compound, space group, case, functional, remark, result
"AlN(0001), with three F for every four top Al atoms", -, "reaction AlCl* + F* + HCl(g) → AlCl2* + HF(g) at a top Al atom (originally bonded to 3 N and 3 F), A = 1.33 nm² per surface cell", rev-vdW-DF2//r2SCAN+rVV10, not checked against measurements; the polar slab has an unscreened field, ΔE_rxn for the ligand-uptake step -0.03 eV
gaseous SiMe(nBu), -, name: butyl(methyl)silicon, ωB97M-V//ωB97X-D3(BJ), not checked against measurements, adiabatic electron affinity Eea 0.38 eV
AgMo6Se8, R-3, cell and coordinates from the r²SCAN meta-GGA, r2SCAN + Boltzmann transport with a constant relaxation time, this method missed its lab check on Hall coefficients for a constant mean free path, "weak-field ordinary Hall coefficient at 295 K with the magnetic field along the a axis -5.76 ×10⁻¹⁰ m³/C; 295 K low-field ordinary Hall coefficient (B along c, electrons negative, holes positive) -6.61 ×10⁻¹⁰ m³/C; orientation-averaged normal Hall coefficient at 295 K (low field, negative for n-type conduction) -6.04 ×10⁻¹⁰ m³/C"
elementary step Al(C2H5)3* + TiCl4* → Al(C2H5)3Cl* + TiCl3* on the Al-terminated (110) surface of γ-TiAl, -, -, harmonic transition-state theory on r2SCAN+rVV10//rev-vdW-DF2, the same calculation in rev-vdW-DF2 missed its lab check on barriers; the energy of spin polarization is rev-vdW-DF2's; the slab's lower magnetic state isn't used, "log10 of the reverse rate coefficient in s⁻¹ per surface site at 300 °C, for unit coverages of the reacting species 6.5"